We ran RPBE on an O vacancy near the amorphous SiO₂/β-Ga₂O₃(2̄01) interface (5.1 Å into the amorphous SiO2 from interface 1, total charge 0, reaction: Si-Si + a free H atom → Si• + H-Si, or a bridge of H) (remark: one path at one site in one model; not checked against measurements) and found that its transition-state energy relative to the neutral site plus a free H atom is 0.34 eV and its product-state energy relative to the neutral site and a H atom in vacuum is -0.85 eV.